Computed values

Formula & Case & Method & Bader atomic charge of the reacting fluorine atom in the transition-state structure [e] & Bader atomic charge of the reacting silicon atom in the transition-state structure [e] & Bader atomic charge of the reacting chlorine atom in the transition-state structure [e] \\
\hline
fluorinated α-Al2O3(0001), with 15.3 F per nm² & ligand transfer F* + SiCl2(CH3)2 → Cl* + SiFCl(CH3)2, which hands Cl to a top Al atom (originally bonded to 3 O and 3 F), 1.37 nm² cell & r2SCAN+rVV10 & -0.92 & 2.86 & -0.74 \\